DFT results

Formula  Case  Functional  Remark  Segregation energy from an interstitial site in bulk Ru (negative if bound) (most stable site) [eV]
hydrogen at the Σ13 (31-40)[0001] symmetric tilt boundary of hexagonal close-packed Ru  one impurity atom per 0.83 nm²  r2SCAN  this method missed its lab check  -0.22